Simulation summary

formula	case	method	remark	thermochemical threshold at 0 K [eV]
gas-phase ion-pair formation e⁻ + SiMe2(NMe2)2 → SiMe(NMe2)2⁺ + CH3⁻ + e⁻	-	PBE0-D3(BJ)//ωB97X-D3(BJ)	not checked against measurements	9.04
gas-phase dissociative electron attachment e⁻ + ScCl2(NHMe) → ScCl(NHMe)⁻ + Cl	-	r2SCAN-D4//ωB97X-D3(BJ)	not checked against measurements	4.66
O⁻ production by DEA to gas-phase AsOF2 with AsF2 as the neutral fragment	-	CCSD(T)//ωB97X-D3(BJ)	not checked against measurements	2.00
gas-phase ion-pair formation e⁻ + ZrF4(NCMe) → ZrF4⁻ + MeCN⁺ + e⁻	NCMe: acetonitrile	ωB97M-V//ωB97X-D3(BJ)	not checked against measurements	12.07
gas-phase dissociative electron attachment e⁻ + Zn(CH2SiMe3)Cl → ZnCl + CH2SiMe3⁻	-	r2SCAN-D4//ωB97X-D3(BJ)	not checked against measurements	2.37
gas-phase ion-pair formation e⁻ + GaEtCl → GaCl⁻ + C2H5⁺ + e⁻	-	ωB97M-V//ωB97X-D3(BJ)	not checked against measurements	8.47
gas-phase dissociative electron attachment e⁻ + InH(NMe2) → InH + NMe2⁻	-	ωB97M-V//ωB97X-D3(BJ)	not checked against measurements	0.58
the gas-phase ion-pair formation e⁻ + YH3 → YH2⁺ + H⁻ + e⁻	-	ωB97M-V//ωB97X-D3(BJ)	not checked against measurements	8.50
gas-phase dissociative ionization e⁻ + BMe2(NEtMe) → BMe(NEtMe) + CH3⁺ + 2 e⁻	-	PBE0-D3(BJ)//ωB97X-D3(BJ)	not checked against measurements	14.19
gas-phase dissociative ionization e⁻ + Si(iPr)F2 → SiF2 + iPr⁺ + 2 e⁻	-	ωB97M-V//ωB97X-D3(BJ)	not checked against measurements	8.55
gas-phase dissociative ionization e⁻ + SnMe(OMe)3 → SnMe(OMe)2 + OCH3⁺ (rearranged) + 2 e⁻	-	PBE0-D3(BJ)//ωB97X-D3(BJ)	not checked against measurements	10.42
the gas-phase dissociative ionization e⁻ + Ga(EtCp)Me → GaMe + EtCp⁺ + 2 e⁻	-	B2GP-PLYP-D3(BJ)//ωB97X-D3(BJ)	not checked against measurements; a ground state's spin is unsure	9.11
gas-phase dissociative electron attachment e⁻ + AlHEt2 → AlHEt⁻ + C2H5	-	ωB97M-V//ωB97X-D3(BJ)	not checked against measurements	2.29
gas-phase dissociative ionization e⁻ + Mo(EtCp)(CO)2(NO) → Mo(EtCp)(CO)(NO) + CO⁺ + 2 e⁻	-	ωB97M-V//ωB97X-D3(BJ)	not checked against measurements	16.24
the gas-phase dissociative electron attachment e⁻ + Mn(MeCp)(CO)3 → Mn(CO)3⁻ + MeCp	-	r2SCAN-D4//ωB97X-D3(BJ)	not checked against measurements; the double hybrid and the other functionals disagree; a ground state's spin is unsure	3.14
dissociative electron attachment to gas-phase HfCl3(NH3) yielding HfCl2(NH3)⁻ + Cl	-	PBE0-D3(BJ)//ωB97X-D3(BJ)	not checked against measurements	4.76
the gas-phase dissociative electron attachment e⁻ + AsH(NMe2) → AsH⁻ + NMe2	-	r2SCAN-D4//ωB97X-D3(BJ)	not checked against measurements	1.17
gas-phase ion-pair formation e⁻ + SiHMe(OEt)2 → SiHMe(OEt)⁺ + OEt⁻ + e⁻	-	PBE0-D3(BJ)//ωB97X-D3(BJ)	not checked against measurements	9.73
gas-phase dissociative ionization e⁻ + CH2NMe2 → CH3N(CH)CH3⁺ + H + 2 e⁻	parent molecule: dimethylaminomethyl radical	PBE0-D3(BJ)//ωB97X-D3(BJ)	not checked against measurements	10.46
the gas-phase dissociative ionization e⁻ + InMe(NCO) → In(NCO)⁺ + CH3 + 2 e⁻	-	ωB97M-V//ωB97X-D3(BJ)	not checked against measurements	9.96
gas-phase dissociative ionization e⁻ + ZnMeCl → ZnCl + CH3⁺ + 2 e⁻	-	ωB97M-V//ωB97X-D3(BJ)	not checked against measurements	12.96
dissociative ionization of gaseous BH3(OH2) to BH3⁺ + H2O + 2e⁻ by electron impact	-	PBE0-D3(BJ)//ωB97X-D3(BJ)	not checked against measurements	12.30
gas-phase dissociative ionization e⁻ + Si(tBu)Cl2 → SiCl2⁺ + tBu + 2 e⁻	-	PBE0-D3(BJ)//ωB97X-D3(BJ)	not checked against measurements	11.20
gas-phase ion-pair formation e⁻ + Mo(NCMe)2 → Mo(NCMe)⁻ + MeCN⁺ + e⁻	NCMe: acetonitrile	B2GP-PLYP-D3(BJ)//ωB97X-D3(BJ)	not checked against measurements; a ground state's spin is unsure	11.95
gas-phase DEA channel SiCl(NH2)3 + e⁻ → SiCl(NH2)2⁻ + NH2	-	B2GP-PLYP-D3(BJ)//ωB97X-D3(BJ)	not checked against measurements	3.23
the gas-phase dissociative electron attachment e⁻ + B(SH) → B⁻ + SH	-	PBE0-D3(BJ)//ωB97X-D3(BJ)	not checked against measurements	3.65
dissociative ionization channel e⁻ + Si(NiPr2) → NiPr2⁺ + Si + 2e⁻ (gas phase, rearranged cation)	-	B2GP-PLYP-D3(BJ)//ωB97X-D3(BJ)	not checked against measurements	8.94
gas-phase dissociative electron attachment e⁻ + InCl2(dmae) → InCl(dmae) + Cl⁻	dmae: 2-dimethylaminoethoxo	PBE0-D3(BJ)//ωB97X-D3(BJ)	not checked against measurements	0.46
electron-induced loss of a singly charged chlorine cation from gas-phase BCl(PH3) leaving neutral B(PH3) and 2 free electrons	-	B2GP-PLYP-D3(BJ)//ωB97X-D3(BJ)	not checked against measurements; a ground state's spin is unsure; the neutral has a lower form	17.66
gas-phase dissociative electron attachment e⁻ + AlCl2(OMe) → AlCl(OMe) + Cl⁻	-	B2GP-PLYP-D3(BJ)//ωB97X-D3(BJ)	not checked against measurements	1.46
gas-phase dissociative ionization e⁻ + InH3(NMe3) → InH2(NMe3) + H⁺ + 2 e⁻	-	ωB97M-V//ωB97X-D3(BJ)	not checked against measurements	16.67
dissociative ionization of gaseous CrI3 by electron impact to give rearranged CrI2⁺, neutral I and 2 outgoing electrons	-	r2SCAN-D4//ωB97X-D3(BJ)	not checked against measurements; includes a large, rough spin-orbit shift	10.80